1. MnFe2Ni8 (space group C2/m), +3.6% uniaxial strain along [100]: r2SCAN density of states within about 0.4 eV of the Fermi level 0.759 states/eV per atom, spin polarisation near the Fermi level -60.87 %, largest spin moment on one atom 3.576 μB
2. WVO4 (space group I41md), +3% uniaxial strain along [100]: optB88-vdW density of states within about 0.4 eV of the Fermi level 0.408 states/eV per atom
3. Y9Al3SO2 (space group P-3m1), -0.75% uniaxial strain along [0001]: r2SCAN density of states within about 0.4 eV of the Fermi level 0.607 states/eV per atom, energy relative to the unstrained cell 0.419 meV/atom, uniaxial stress, positive in tension -0.801 GPa
4. La2Sc3Ga2N7 (space group I4mm): MS0 density of states within about 0.4 eV of the Fermi level 0.232 states/eV per atom
5. Ni3GeS4 (space group Amm2): r2SCAN density of states within about 0.4 eV of the Fermi level 0.742 states/eV per atom, energy relative to the I-42m order 27.64 meV/atom
6. Ti2CrPt9 (space group P4/mmm), -3% biaxial strain in the (110) plane, other dimensions held: PBEsol density of states within about 0.4 eV of the Fermi level 0.660 states/eV per atom, spin polarisation near the Fermi level 45.44 %, largest spin moment on one atom 2.902 μB, energy relative to the unstrained cell 56.69 meV/atom, mean in-plane stress, positive in tension -22.10 GPa
7. Cr2O (space group Pbcn): OFR2 density of states within about 0.4 eV of the Fermi level 0.947 states/eV per atom
8. CaY3Al8 (space group R3m), -1% biaxial strain in the (0001) plane: r2SCAN+rVV10 density of states within about 0.4 eV of the Fermi level 0.497 states/eV per atom
9. LaNbVSi2C (space group P4/mmm), at 15 GPa: r2SCAN density of states within about 0.4 eV of the Fermi level 0.498 states/eV per atom
10. Hf4PtSe5Te5 (space group P3m1): rev-vdW-DF2 density of states within about 0.4 eV of the Fermi level 0.254 states/eV per atom
11. MnF3 (manganic fluoride) (space group Pm-3m), spins ferromagnetic: OFR2 density of states within about 0.4 eV of the Fermi level 0.141 states/eV per atom, spin polarisation near the Fermi level 100 %, largest spin moment on one atom 3.747 μB [lab value: MnF3 (monoclinic, C2/c): ordered moment = 4 μB (for Mn, neutron diffraction)]
12. Cr3Pb3STe5 (space group Cm): TASK density of states within about 0.4 eV of the Fermi level 0.269 states/eV per atom, spin polarisation near the Fermi level 99.80 %, largest spin moment on one atom 4.144 μB
13. CdSnSb2 (space group Pmn21): PBEsol density of states within about 0.4 eV of the Fermi level 0.159 states/eV per atom, energy relative to the I-42d order 33.74 meV/atom
14. In4SiS3 (space group Pmmm): r2SCAN+D4 density of states within about 0.4 eV of the Fermi level 0.275 states/eV per atom
15. ordered Sn0.75Si0.75Ge0.5C (space group P3m1), at 4 GPa: LDA density of states within about 0.4 eV of the Fermi level 0.143 states/eV per atom
16. IrCr2SbO8 (space group Cmmm), -1.5% uniaxial strain along [001]: PBEsol density of states within about 0.4 eV of the Fermi level 0.275 states/eV per atom, spin polarisation near the Fermi level 79.20 %, largest spin moment on one atom 2.291 μB, energy relative to the unstrained cell 2.872 meV/atom, uniaxial stress, positive in tension -5.680 GPa